single Al atom adsorbed on the Cu(110) surface at a biaxial tensile strain of 1.5% by transition-state theory on RPBE with r²SCAN+rVV10's prefactor (remark: not checked against measurements; the prefactor is assumed, and may be tenfold off) => rate per path of exchange with a surface atom (25 °C) 3.8e+09 s⁻¹, rate per path of exchange with a surface atom (100 °C) 1.5e+10 s⁻¹, rate per path of exchange with a surface atom (250 °C) 7.1e+10 s⁻¹
Co/Al(110) (single adatom) by transition-state theory on r²SCAN+rVV10 (remark: this method missed its lab check on barriers; the adatom is metastable, as it's lower once it enters or rearranges the surface; the prefactor is assumed, and may be tenfold off) => rate per path of exchange with a surface atom (25 °C) 73000 s⁻¹, rate per path of exchange with a surface atom (100 °C) 2.8e+06 s⁻¹, rate per path of exchange with a surface atom (250 °C) 1.9e+08 s⁻¹, rate per path of exchange with a surface atom (400 °C) 1.9e+09 s⁻¹
single Ta atom adsorbed on the Au(111) surface at a biaxial tensile strain of 1.5% by transition-state theory on PBEsol (remark: not checked against measurements; the adatom is metastable, as it's lower once it enters or rearranges the surface; the prefactor is assumed, and may be tenfold off) => rate per path of exchange with a surface atom (25 °C) 9e+08 s⁻¹, rate per path of exchange with a surface atom (100 °C) 6.7e+09 s⁻¹, rate per path of exchange with a surface atom (250 °C) 7.1e+10 s⁻¹, rate per path of exchange with a surface atom (400 °C) 2.8e+11 s⁻¹